According to hybrid DFT (HSE06), Na2Mn3Cl8 (R-3m) has a theoretical band gap E_g of 4.97 eV.